First-principles data

formula	symmetry	functional	remark	Pugh's ductility index (B/G)	P-wave velocity VP [km/s]	speed of sound (transverse waves) [km/s]	average sound speed v_avg [km/s]	Debye temperature [K]	theoretical minimum κL [W/mK]
Bi₃In₃Sr₂	#47	r2SCAN+rVV10	metallic, and in good metals electrons carry most of the heat	2.24	2.86	1.51	1.69	162	0.34
Be₁₂Fe	#139	r2SCAN meta-GGA	metallic, and in good metals electrons carry most of the heat	0.95	10.6	7.00	7.66	1134	3.4